DFT results

| formula | space group | case | functional | remark | transition level above valence band (+2/-1) [eV] | transition level below conduction band (+2/-1) [eV] |
|---|---|---|---|---|---|---|
| bixbyite In2O3 | Ia-3 | carbon at the oxygen position (CO) | HSE06 | at or just beyond a band edge in HSE06 | 2.73 | -0.13 |